Computed values

Crystal, Symmetry, Functional, Theoretical band gap [eV]
C11H4F3NS, "P-1, no. 2", hybrid DFT (HSE06), 4.2
C12H8AgF3N2O4S, P-1, r²SCAN+rVV10, 2.0
CaAgF5, "P-1, no. 2", hybrid DFT (HSE06), 3.0
GaBO3, "Pnma, no. 62", DFT (r2SCAN), 4.5